Calculated properties

first transition state in the aqueous oxidation of the Si-Si bond of SiH3-SiH3 (a cluster model of silicon) by H2O2 with HCl, 3 further explicit waters, etchant at 1 mol/L, its parts already together, multistep oxidation; at this point: Si-O forms by ωB97M-V/SMD//B3LYP-D4 (remark: the vibrations don't confirm a saddle) → Wiberg bond index (WBI) for the Si-Si bond to the departing group 0.99, IAO-derived charge of the silicon center 0.47 e, IAO charge on the leaving Si 0.36 e, forming-bond Si–O Wiberg index 0.18
wurtzite AlN [P6_3mc], O replacing N adjacent to Hf replacing Al, charge 0, atom: Hf with 4 N at 2.03 to 2.93 Å and 1 O at 2.11 Å, part of the defect by HSE06 ΔSCF on r2SCAN geometries (remark: such values missed their lab check, which had only other elements; the frozen core may make Hf's shifts 10 to 20% too large) → Hf 4f binding energy minus that of hafnium substituting for aluminum in charge state +1 -1.34 eV
gallium zinc oxide (amorphous, 1 Ga per 2 Zn), Zn atom (bonded to 4 O; 3.44 Å from the defect) at an O vacancy holding two H (charge 0; as two H on metals; the missing O was bonded to 4 Zn; nearest metals Zn at 1.6 Å, Zn at 1.8 Å, Zn at 2.3 Å, Zn at 2.6 Å and Zn at 3.4 Å) by DFT-r2SCAN (remark: not checked against measurements; a learned potential made the glass; with the core hole its sign may differ) → initial-state Zn 1s binding energy relative to the average for zinc in the defect-free film -0.05 eV, Zn 1s BE shift (initial state only, same atom, defective minus pristine) 0.04 eV
aqueous [Ru(C2H4NO2)2(H2O)2], octahedral, singlet, ligand bound by 2 amine N and 2 carboxyl O; ligand, in any protonation state: glycinate by ωB97M-V/SMD//B3LYP-D4 with 12 explicit outer waters → net IAO charge on the outer-sphere waters -0.11 e
a free-standing (10-10) film of 6 cation layers cut from wurtzite (P63mc) ZnO, 2×1 cell, bare, doped with 2 N for O and 1 O vacancy per 34 Å² cell, dopants in the middle layers by r2SCAN+rVV10 (remark: not checked against measurements; unsure, as the film's gap is nearly or fully closed in r2SCAN+rVV10) → nitrogen doping energy ΔE for film + NH3 → doped film + H2O 3.038 eV per N, size of the change in the vacuum-level discontinuity caused by doping 0.99 eV
gaseous PdF(hfac), name: fluoro(hexafluoroacetylacetonato)palladium by G0W0@ωB97X-D3(BJ)//ωB97X-D3(BJ) (remark: not checked against measurements) → binding energy of occupied level 13, counted from the highest, with levels of like energy grouped 16.5 eV, binding energy of occupied level 14, counted from the highest, with levels of like energy grouped 16.6 eV, binding energy of occupied level 15, counted from the highest, with levels of like energy grouped 17.3 eV, binding energy of occupied level 16, counted from the highest, with levels of like energy grouped 17.4 eV, binding energy of occupied level 17, counted from the highest, with levels of like energy grouped 18.4 eV, binding energy of occupied level 18, counted from the highest, with levels of like energy grouped 19.2 eV
wurtzite GaN [P6_3mc], Li interstitial adjacent to Be replacing Ga, in its lowest form at each charge by DFT-r2SCAN (remark: not checked against measurements) → algebraically smallest eigenvalue of Pij, the elastic dipole tensor, in the 0 charge state (positive if the crystal expands) -5.3 eV, P2 (q = 0), elastic dipole tensor eigenvalue with P1 ≤ P2 ≤ P3 (positive for expansion) -3.5 eV, maximum eigenvalue of the elastic dipole tensor Pij for q = 0 (positive = expansive) -1.8 eV
Cu3Al [Pmmn], free-standing 0.64 nm diameter [001] nanowire, with the a axis shorter than b, 12 atoms per repeat, as Al3Cu9 by DFT-r2SCAN (remark: this method missed its lab check on elements' work functions; partly reconstructed from the ideal cut) → work function 4.09 eV
hexagonal SiC [P6_3mc], cleavage along the (0001) plane, 6H polytype, cut between atomic planes 1.89 Å apart, with Si outermost on one side and C on the other by PBEsol on rescaled r2SCAN geometries (remark: not checked against measurements; may depend on the slab's thickness) → Griffith work of fracture after relaxation in a 1×1 in-plane cell (both fracture surfaces together) 7.38 J/m^2, unrelaxed work of separation (both surfaces combined) 7.88 J/m^2
cubic ordered ZnSe0.25S0.75 [P-43m], Cl replacing S, an ordered alloy by DD-RSH-CAM → shortest Cl–Zn bond length, q = +1 2.54 Å, Cl dopant offset from the lattice site at q = +1 0.00 Å, shortest Cl–Zn bond length, q = -1 2.30 Å, Cl dopant offset from the lattice site at q = -1 0.86 Å
cubic BAs [F-43m], Mo interstitial, neutral, 1e20 defects/cm³ by r2SCAN + T-matrix and Boltzmann transport (remark: this method missed its lab check) → thermal conductivity (lattice part, 200 K) 118 W/m-K, thermal conductivity (lattice part, 400 K) 72.3 W/m-K, thermal conductivity (lattice part, 600 K) 57.4 W/m-K
clean (111) surface of iridium, band of the C-H stretch of CH bonded to two C and Pt (2 modes per cell) at the reacting site after the step Pt(MeCp)Me3 → Pt(MeCp)Me2* + Me*, 1.0 nm² cell by rev-vdW-DF2 (remark: such values missed their lab check in r2SCAN+rVV10; other bonds also changed, which the equation doesn't show; the product may have lower forms) → intensity-weighted mean harmonic frequency 3101 cm⁻¹
baddeleyite (ZrO2), O self-interstitial adjacent to Ta replacing Zr, in its lowest form at each charge by DFT-r2SCAN (remark: not checked against measurements) → Ω_rel for q = -1 with EF at the valence-band maximum -2.5 Å³, defect relaxation volume in charge state -1 at EF = E_CBM -2.6 Å³, ∂E^f/∂ε_biax, (001) plane, tensile ε > 0, q = -1, EF = VBM 116 meV/%, ∂E_form/∂ε for [100] uniaxial loading with free lateral relaxation, tensile strain positive, charge -1, Fermi energy at the VBM 49 meV/%
orthorhombic TiSi2 [Cmcm], Ni diffusion by exchange with a vacancy, on Ti's site, paired with a vacancy of Ti, axes a < c < b, rich limits set by the pure elements or spontaneous vacancies, ignoring other compounds by RPBE on r2SCAN geometries (remark: the same calculation in r2SCAN missed its lab check; diffusion in real samples may be far faster) → activation energy of diffusion with equilibrium vacancies, Ti-rich 5.84 eV, activation energy of diffusion with equilibrium vacancies, Si-rich 4.46 eV
monoclinic HfO2 [P2_1/c], N interstitial adjacent to Sn replacing Hf, charge 0, spin 1/2, about C1 symmetry, nucleus: O with 3 Hf at 2.09 to 2.18 Å, 2.59 Å from the atom with the most spin by DFT-HSE06 → isotropic ¹⁷O HFCC -7.96 MHz, anisotropic ¹⁷O hyperfine coupling constant b (A∥ = a + 2b) -4.17 MHz, ¹⁷O quadrupole coupling constant 1.61 MHz, EFG asymmetry parameter η 0.21, integrated spin magnetization in the atom's Voronoi volume 0.023 electrons, atomic s spin population ρs (PAW sphere) 0.001 electrons
the gas-phase dissociative ionization e⁻ + MgCp(SiMe3) → MgCp + SiMe3⁺ + 2 e⁻ by ωB97M-V//ωB97X-D3(BJ) (remark: not checked against measurements) → 0 K thermochemical threshold energy 8.64 eV
N-on-O substitutional defect near the amorphous HfO2/amorphous InGaZn4O7 heterointerface, 0.2 Å into the amorphous InGaZn4O7 from interface 2, at a site bonded to 2 Hf + 1 Zn, Fermi level at the VBM of amorphous InGaZn4O7, against N2 molecules and O2 molecules by DFT-HSE06 (remark: one site in one model; not checked against measurements) → ΔEf, charge state +2 0.60 eV, ΔEf, charge state +1 2.71 eV, ΔEf, charge state 0 5.22 eV, ΔEf, charge state -1 7.88 eV
dissociation of adsorbed CH3C(CH)OH into CH3C(CH)O* and H* on Al-terminated NiAl(100) by harmonic transition-state theory on r2SCAN+rVV10//rev-vdW-DF2 (remark: the same calculation in rev-vdW-DF2 missed its lab check on barriers) → log10(kf/s⁻¹) at 200 °C 10.9, log10(kf/s⁻¹) at 300 °C 11.2, log10(kf/s⁻¹) at 400 °C 11.4, log10 of the backward rate constant in site⁻¹ s⁻¹ at 300 °C and unit coverages -4.5
beta-Ga2O3, S replacing O adjacent to N replacing O, charge 0, spin 1/2, on the O site with 3 Ga at a mean 1.91 Å and the O site with 3 Ga at a mean 1.87 Å, about C1 symmetry, nucleus: Ga with 4 O at 1.83 to 1.86 Å, 3.29 Å from the atom with the most spin by DD-PBE0 on HSE06 geometries (remark: this charge is never the stable one) → integrated spin magnetization in the atom's Voronoi volume -0.001 electrons
α-Al2O3, Zn replacing Al adjacent to C replacing Al, charge +1, C1 symmetry by RPBE at r2SCAN's lattice → mean separation of the defect's carbon atom from 3 neighbouring oxygen atoms 1.304 Å
N diffusion along the (11-22)[1-100] symmetric tilt grain boundary in hcp Ru by DFT-PBEsol (remark: the same calculation in r2SCAN missed its lab check) → activation energy for diffusion along [1-100] (including any defect formation energy) 1.27 eV, activation energy for diffusion along [11-2-3] (including any defect formation energy) 1.11 eV, activation energy in the easiest direction minus the bulk value 0.04 eV, lowest grain-boundary diffusion activation energy relative to bulk, including the segregation energy -0.73 eV
quartz (SiO2) [P3_221], H interstitial adjacent to Zr replacing Si, net spin 1 μB at charge 0 and 0 μB at charge -1, in a metastable form at charge 0 by DFT-r2SCAN (remark: one charge is never the lowest (negative U); one vibration describes it poorly; such barriers missed their lab check, and real ones can be far lower) → height of the crossing point above the initial-state minimum in the configuration coordinate diagram, electron capture at q = 0 0.09 eV, Marcus barrier for electron capture in charge state 0 0.12 eV, classical hole capture barrier at charge -1 from the configuration coordinate diagram 0.57 eV, hole capture barrier from Marcus theory (initial charge state -1) 0.06 eV
NH-terminated TiN(111) with NH at every N site of the next layer, reaction N-H* + ZnEt2 → N-ZnEt* + C2H6 (first ligand exchange), 0.93 nm² cell by transition-state theory on r2SCAN+rVV10 (remark: this method missed its lab check on barriers) → log10 k (s⁻¹) for barrier crossing from the adsorbed state, 100 °C 5.3, log10 k (s⁻¹) for barrier crossing from the adsorbed state, 200 °C 6.7, log10 k (s⁻¹) for barrier crossing from the adsorbed state, 300 °C 7.6, log10 k (s⁻¹) for barrier crossing from the adsorbed state, 400 °C 8.3
Sc in place of Hf at the 180° domain wall on (010) in polar orthorhombic (Pca21) HfO2, with the tetragonal pattern kept and the polar layers in register, charge -1, defect at (0, 0, 0) of the non-polar parent's cell, one defect per 53 Å² of wall, wall moving with oxygen staying in its cation tetrahedron by LDA on r2SCAN+rVV10 geometries (remark: not checked against measurements; uncorrected for its images' field, which can attract the wall; may be far too low, as this method favours a form midway through the step) → energy barrier for the domain wall to step through the defect in the easier direction 0.149 eV, barrier to the wall stepping through the defect in the less favorable direction 0.255 eV
Ti at the Ir(111)/TiN(111) coincidence interface with N-terminated TiN, most stable interstitial site, one solute atom per 1.02 nm², matched at 16:13 surface cells, rotated by 13.9°, TiN strained by 0.8% and 0.8% by DFT-r2SCAN (remark: not checked against measurements; an idealized interface, with no sites tried inside the TiN) → solute binding energy relative to a substitutional site in bulk Ir, negative if bound -1.37 eV
manganese at a Σ3 (112)[1-10] symmetrical tilt grain boundary in face-centered cubic copper, substituting for Cu, 6.39 solute atoms per nm² by LDA + Landauer transport (remark: the same calculation in r2SCAN missed its lab check on pure metals' clean boundaries; what a magnetic solute adds depends strongly on the functional; may not be converged) → solute-induced increase in specific grain boundary resistance 0.256 fΩ m², RA 0.357 fΩ m², average reflection probability R 28.8 %, Landauer conductance per unit area 0.8046 ×10¹⁵ S/m²
trigonal Ta2N [P-3m1], freestanding 1.17-nm-thick (01-11)-oriented thin film, 15 atomic layers, both faces Ta-terminated and cut 0.18 Å above the next N layer by DFT-r2SCAN → Fermi-level DOS per atom 0.597 states/(eV atom)
bixbyite Sc2O3, Zr replacing Sc adjacent to Zr replacing Sc, charge 0, on the Sc site with 6 O at 2.08 to 2.16 Å, atom: Zr with 6 O at 2.07 to 2.31 Å, part of the defect by r2SCAN ΔSCF (remark: such values missed their lab check, which had only other elements) → Zr 3d binding energy minus that of zirconium substituting for scandium in charge state +1 -1.54 eV, Zr 3d initial-state CLS vs. Zr_Sc (q = +1) -0.83 eV, Zr 3d XPS shift due to final-state effects (referenced to zirconium substituting for scandium in the +1 charge state) -0.71 eV
hexagonal Re [P6_3/mmc], freestanding 1.9-nm-thick (10-11)-oriented thin film, 18 atomic layers, both faces Re-terminated and cut 0.35 Å above the next layer by DFT-r2SCAN (remark: this method missed its lab check on elements' work functions) → work function 4.99 eV
one Zn atom on suspended single-layer 1H-WSe2 with a vacancy cluster of one W plus its six nearest-neighbour Se atoms by RPBE on r2SCAN+rVV10 geometries (remark: the same calculation in r2SCAN+rVV10 missed its lab check; the empty opening is metastable) → binding energy at the most stable site, relative to the free atom (positive = bound) 2.63 eV, energy of the lowest-energy site referenced to the adatom on the pristine sheet -2.75 eV
cubic CoSi [P2_13], interstitial I (I_i) diffusion, at rest I takes a site of Si and pushes that atom out, under 1 bar of I2, as if the solution stayed dilute and no compound formed by PBEsol + harmonic transition-state theory on rescaled r2SCAN geometries and vibrations (remark: not checked against measurements; the small cell strains the interstitial, raising its energy; the small cell strains the saddle, raising its energy; one saddle of the network is mostly a move of host atoms, with an assumed prefactor) → base-10 logarithm of the permeability in atoms per meter per second at 100 °C -170.0, base-10 logarithm of the permeability in atoms per meter per second at 400 °C -87.1, base-10 logarithm of the permeability in atoms per meter per second at 800 °C -48.6
hexagonal Co [P6_3/mmc], under a constant hydrostatic pressure of 4 GPa, in shear on (0001) along [1-100], other stresses relaxed, stress and strain counted from the hydrostatic state by DFT-PBEsol → net magnetic moment of the 2-atom cell under a shear strain of 0% 3.12 μ_B, net magnetic moment of the 2-atom cell under a shear strain of 1.4% 3.12 μ_B, net magnetic moment of the 2-atom cell under a shear strain of 3.5% 3.12 μ_B, net magnetic moment of the 2-atom cell under a shear strain of 7% 3.13 μ_B, net magnetic moment of the 2-atom cell under a shear strain of 8.8% 3.14 μ_B, net magnetic moment of the 2-atom cell under a shear strain of 9.5% 3.14 μ_B